DFT results

According to DFT (PBEsol), an Y(Ca) center in cubic Ca6VO8 in Fm-3m (substitution level 1/12) (remark: doubtful: the average over energy may be far from the value at the Fermi level itself, and can even change the other way) has a density of states within about 0.4 eV of the Fermi level of 0.257 states/eV per atom. At the HSEsol level, a neutral V(N) center in hexagonal Ba3RuN3 in P63/m (28-atom supercell) (remark: doubtful: the cells may be in different spin or electronic states, so their differences needn't come from the stated change) shows a density of states within about 0.4 eV of the Fermi level of 0.462 states/eV per atom. At the OFR2 level, a neutral V(W) center in cubic WIr7 in Fm-3m (32-atom supercell) shows a density of states within about 0.4 eV of the Fermi level of 0.809 states/eV per atom. According to DFT (PBEsol), a Co(Mn) center (site 1 of 2) in tetragonal Mn2FeNi in I-4m2 (substitution level 1/16) (remark: doubtful: it relaxed to a cell whose proportions differ from the given one's by over 8%) has a density of states within about 0.4 eV of the Fermi level of 1.028 states/eV per atom, a spin polarisation near the Fermi level of -4.70 %, a net spin moment of the cell of 15.82 μB and a largest spin moment on one atom of 2.095 μB. According to DFT (PBEsol), a neutral Ti-on-Zr antisite in ZrTiSn in P31m (27-atom cell) has a density of states within about 0.4 eV of the Fermi level of 0.798 states/eV per atom. At the r2SCAN+rVV10 level, a Fe(Mn) center in orthorhombic MnGaAl in Amm2 (substitution level 1/12) shows a density of states within about 0.4 eV of the Fermi level of 0.414 states/eV per atom, a spin polarisation near the Fermi level of -14.29 %, a net spin moment of the cell of 23.3 μB and a largest spin moment on one atom of 2.622 μB. According to PBEsol+SOC, trigonal Ba3Ru2NiO9 in P-3m1 (remark: not the ground state; doubtful) has a density of states within about 0.4 eV of the Fermi level of 0.969 states/eV per atom, a largest spin moment on one atom of 0.310 μB and a largest orbital moment on one atom, in size of 0.005 μB. At the vdW-DF3-opt2 level, monoclinic SrCo3Rh2P2 in Cm shows a density of states within about 0.4 eV of the Fermi level of 0.989 states/eV per atom.